First-principles data

*SiClF2 → *SiClF + *F on Mo3Si(110) (Si-terminated) by rev-vdW-DF2 → d_TS(Si-F), breaking bond 2.64 angstrom, absolute value of the transition-state imaginary frequency, frozen slab 38 cm^-1, net atomic Bader charges summed over the adsorbate in the transition state -0.84 e, ZPE correction to the forward barrier -0.03 eV
dissociation of adsorbed SiHF3 into adsorbed SiHF2 and an adsorbed F atom on Ni-terminated δ-Ni2Si(100) (axes b < a < c) by rev-vdW-DF2 (remark: it probably has a faster way to split) → d_TS(Si-F), breaking bond 1.88 angstrom, absolute value of the transition-state imaginary frequency, frozen slab 144 cm^-1, net atomic Bader charges summed over the adsorbate in the transition state -0.48 e, ZPE correction to the forward barrier -0.04 eV
the reaction SiF2* → SiF* + F* on Mo(321) by rev-vdW-DF2 → d_TS(Si-F), breaking bond 2.21 angstrom, absolute value of the transition-state imaginary frequency, frozen slab 172 cm^-1, net atomic Bader charges summed over the adsorbate in the transition state -0.84 e, ZPE correction to the forward barrier -0.02 eV
the reaction SiF2N(CH3)2* → SiFN(CH3)2* + F* on Ru/Si-terminated CsCl-type RuSi(110) by rev-vdW-DF2 → d_TS(Si-F), breaking bond 2.41 angstrom, absolute value of the transition-state imaginary frequency, frozen slab 29 cm^-1, net atomic Bader charges summed over the adsorbate in the transition state -0.40 e, ZPE correction to the forward barrier -0.06 eV
*SiF3I → *SiF2I + *F on CoSi2(111) (Si-terminated) by rev-vdW-DF2 (remark: a lower path, on which other bonds change too, may exist) → d_TS(Si-F), breaking bond 1.68 angstrom, absolute value of the transition-state imaginary frequency, frozen slab 127 cm^-1, net atomic Bader charges summed over the adsorbate in the transition state -0.33 e, ZPE correction to the forward barrier -0.04 eV
*SiF2I → *SiFI + *F on NiSi2(111) (Si-terminated) by rev-vdW-DF2 → d_TS(Si-F), breaking bond 1.81 angstrom, absolute value of the transition-state imaginary frequency, frozen slab 93 cm^-1, net atomic Bader charges summed over the adsorbate in the transition state -0.36 e, ZPE correction to the forward barrier -0.04 eV
*SiFCH3 → *SiCH3 + *F on TaSi2(10-12) (Si-terminated) by rev-vdW-DF2 (remark: the surface itself rearranges) → d_TS(Si-F), breaking bond 2.20 angstrom, absolute value of the transition-state imaginary frequency, frozen slab 118 cm^-1, net atomic Bader charges summed over the adsorbate in the transition state -0.56 e, ZPE correction to the forward barrier -0.03 eV
SiFCH3(ads) → SiCH3(ads) + F(ads) on Si-terminated IrSi(011) (axes b < a < c) by rev-vdW-DF2 → d_TS(Si-F), breaking bond 2.18 angstrom, absolute value of the transition-state imaginary frequency, frozen slab 99 cm^-1, net atomic Bader charges summed over the adsorbate in the transition state 0.50 e, ZPE correction to the forward barrier -0.03 eV
the reaction SiF2CH3* → SiFCH3* + F* on W(110) by rev-vdW-DF2 → d_TS(Si-F), breaking bond 2.45 angstrom, absolute value of the transition-state imaginary frequency, frozen slab 142 cm^-1, net atomic Bader charges summed over the adsorbate in the transition state -0.78 e, ZPE correction to the forward barrier -0.03 eV
SiClF3(ads) → SiClF2(ads) + F(ads) on C54-TiSi2(131) (Si/Ti termination, a < b < c) by rev-vdW-DF2 (remark: DFT didn't follow the whole path) → d_TS(Si-F), breaking bond 1.65 angstrom, absolute value of the transition-state imaginary frequency, frozen slab 146 cm^-1, net atomic Bader charges summed over the adsorbate in the transition state -0.23 e, ZPE correction to the forward barrier -0.03 eV
the reaction SiF2I2* → SiFI2* + F* on Si-terminated PtSi(011) (axes b < a < c) by rev-vdW-DF2 (remark: a lower path, on which other bonds change too, may exist; further bonds break past the saddle) → d_TS(Si-F), breaking bond 1.79 angstrom, absolute value of the transition-state imaginary frequency, frozen slab 94 cm^-1, net atomic Bader charges summed over the adsorbate in the transition state -0.42 e, ZPE correction to the forward barrier -0.05 eV
*SiFCH3 → *SiCH3 + *F on NbSi2(10-12) (Si-terminated) by rev-vdW-DF2 (remark: the surface itself rearranges) → d_TS(Si-F), breaking bond 2.27 angstrom, absolute value of the transition-state imaginary frequency, frozen slab 128 cm^-1, net atomic Bader charges summed over the adsorbate in the transition state -0.57 e, ZPE correction to the forward barrier -0.03 eV